Calculated properties

r²SCAN+rVV10 predicts that the reaction Al-O + NH3 → Al-NH2 + H-O of one molecule with one Al-O bond in non-crystalline HfAl2O5 (a single typical 1.82 Å bond between the attacked Al (bound to 5 O) and the leaving O (bound to 3 Al, angles to the bond 98° and 132°)) (remark: a learned potential made the glass; other bonds change too) has a change in zero-point energy on forming the prereaction complex from the gas-phase molecule and the empty glass of 0.20 eV. r²SCAN+rVV10 predicts that the reaction Si-H + HF → Si-F + H2 of one molecule with one Si-H bond in amorphous SiN:H network in which H makes up 20% of the atoms (Si44N62H26 cell) (at one bond of length 1.48 Å chosen for a low saddle-point energy, nearest-neighbour distances of the attacked Si 1.48 Å (H) and 1.71, 1.76, 1.79 Å (N), leaving H coordinated to 1 Si) (remark: the glass is a bond-switching model) has a change in zero-point energy on forming the prereaction complex from the gas-phase molecule and the empty glass of 0.05 eV and a zero-point vibrational energy correction to ΔE_rxn (from the separated molecule and glass, by-product taken out to the gas phase) of -0.15 eV.